With r2SCAN meta-GGA, we obtain for the B_i defect in Ti3P-type Nb3Si a binding energy of one added B atom of -0.12 eV, a volume that one added B atom takes up of 6.7 Å³ and a change of the cell's net moment with one B atom added of 0.00 μB.
With r2SCAN meta-GGA, we obtain for the B_i defect in Mn3Sn2Ge (P6/mmm, hexagonal) a binding energy of one added B atom of -2.03 eV, a volume that one added B atom takes up of 11.0 Å³ and a change of the cell's net moment with one B atom added of 0.70 μB.
With r2SCAN meta-GGA, we obtain for interstitial B in MgZr4N5 (I4/m) a binding energy of one added B atom of -4.17 eV, a volume that one added B atom takes up of 12.7 Å³ and a change of the cell's net moment with one B atom added of 0.00 μB.
With r2SCAN+rVV10, we obtain for interstitial B in Sc3In2Te6 (C2/m) a binding energy of one added B atom of -2.28 eV, a volume that one added B atom takes up of 41.4 Å³ and a change of the cell's net moment with one B atom added of 0.00 μB.
With r2SCAN meta-GGA, we obtain for the B_i defect in Nb3N (Pnma, orthorhombic) a binding energy of one added B atom of 1.38 eV, a volume that one added B atom takes up of 5.3 Å³ and a change of the cell's net moment with one B atom added of 0.00 μB.
Calculations on the B_i defect in YHfN2 (R-3m, rhombohedral) with r2SCAN meta-GGA (remark: with one N atom pushed out of its site) yield a binding energy of one added B atom of -3.51 eV and a volume that one added B atom takes up of 15.2 Å³.
With r2SCAN meta-GGA, we obtain for interstitial B in MnP-type NiSi (Pnma) (remark: with the framework broken) a binding energy of one added B atom of -2.14 eV.
Calculations on interstitial B in Zr3Cu3O (Fd-3m) with r2SCAN meta-GGA (remark: with a doubt in its output) yield a binding energy of one added B atom of 0.21 eV.